DFT results

YRuPd (space group Imma); PET-OMat-S (machine-learned potential); formation energy from the elements: -0.5 eV atom⁻¹
Cu₂Zn₃Ga₃ (space group R32); LDA; formation energy from the elements: 0.0 eV atom⁻¹
Li₆PO₅Cl (space group F-43m); RPA@r2SCAN; formation energy from the elements: -2.4 eV atom⁻¹
Fe7Al (space group I4/mmm); r2SCAN (remark: doubtful); formation energy from the elements: -0.1 eV atom⁻¹
ReMo2Te6 (space group C2/m); HSE06 (remark: doubtful: it includes the strain energy of another functional's geometry); formation energy from the elements: -0.1 eV atom⁻¹
ZrPd₂Al (space group P6₃/mmc); PBEsol; formation energy from the elements: -0.8 eV atom⁻¹
ordered In₀.₂₅Al₀.₇₅Te (space group P6₃mc); MACE-MPA-0+D3(BJ) (machine-learned potential); formation energy from the elements: -0.3 eV atom⁻¹
HfSn₂Se₆, 2D form; PBEsol; formation energy from the elements: -0.6 eV atom⁻¹
In₃As₂Sb (space group P31m); r2SCAN; formation energy from the elements: -0.3 eV atom⁻¹
Pb₂CuWO₆ (space group C2/m); r2SCAN; formation energy from the elements: -1.6 eV atom⁻¹
LuInAl2O6 (space group P4/mmm); SevenNet-l3i5 (machine-learned potential); formation energy from the elements: -2.5 eV atom⁻¹
ordered Mg₀.₂₅Cd₀.₂₅Hg₀.₅Se (space group I-42m); HSE06; formation energy from the elements: -0.7 eV atom⁻¹
Ti₂Nb₂CoAl₇ (space group Imm2); MS0 (remark: doubtful: it includes the strain energy of another functional's geometry); formation energy from the elements: -0.4 eV atom⁻¹
SrMg₅Sn₂O (space group Cm); rMS-RPBEl; formation energy from the elements: -0.6 eV atom⁻¹
MnAu₅ (space group Cmmm); PET-OMat-S (machine-learned potential); formation energy from the elements: -0.1 eV atom⁻¹
Tl2AuI3Br2 (space group P-1); r2SCAN; formation energy from the elements: -0.6 eV atom⁻¹
WMo3TiC5 (space group Amm2); PET-OMat-S (machine-learned potential); formation energy from the elements: -0.2 eV atom⁻¹
MnFe4PdCo2 (space group Pmmm); r2SCAN (remark: doubtful: it includes the strain energy of another functional's geometry); formation energy from the elements: 0.0 eV atom⁻¹
Ga₃Al₂N₃P₂ (space group Cm); r2SCAN; formation energy from the elements: -0.7 eV atom⁻¹
Hf₄Fe₃Zn (space group P4/mmm); r2SCAN; formation energy from the elements: -0.1 eV atom⁻¹
ordered La₃Ga₀.₇₅Al₀.₂₅ (space group P4/mmm); LDA (remark: doubtful: it includes the strain energy of another functional's geometry); formation energy from the elements: -0.2 eV atom⁻¹
PtV2SnS8 (space group P2/m); r2SCAN+D3(BJ); formation energy from the elements: -0.7 eV atom⁻¹
ordered Hf₀.₅Ti₀.₅Ni₂Si₂ (space group Cmmm); PBEsol; formation energy from the elements: -0.8 eV atom⁻¹
Zr₆CoSe₂ (space group P-62m); PBEsol; formation energy from the elements: -0.8 eV atom⁻¹
K₂Li₂CuPdS₄ (space group Cm); r2SCAN; formation energy from the elements: -1.0 eV atom⁻¹
MnCo₃ (space group R-3m); PBEsol; formation energy from the elements: 0.1 eV atom⁻¹
Mn₂Fe₅Co (space group P4mm); PBEsol; formation energy from the elements: 0.0 eV atom⁻¹
Hf2Fe7 (space group C2/m); PET-OMat-S (machine-learned potential); formation energy from the elements: -0.2 eV atom⁻¹
Ca₂ZrPt₇P₃ (space group I-4m2); r2SCAN; formation energy from the elements: -1.1 eV atom⁻¹
NaHSe (space group P4/nmm); HSE06+D3(BJ) (remark: doubtful: it includes the strain energy of another functional's geometry); formation energy from the elements: -0.7 eV atom⁻¹ [lab value: NaHSe (phase not stated): formation enthalpy = -27.8 kcal/mol (298 K)]
CaLaIrZn (space group Amm2); rev-vdW-DF2 (remark: doubtful: it includes the strain energy of another functional's geometry); formation energy from the elements: -0.4 eV atom⁻¹
ordered Si₀.₇₅Ge₀.₂₅C (space group Cm), Cm-ordered, unlike-pair fraction 33%; r2SCAN; formation energy from the elements: -0.2 eV atom⁻¹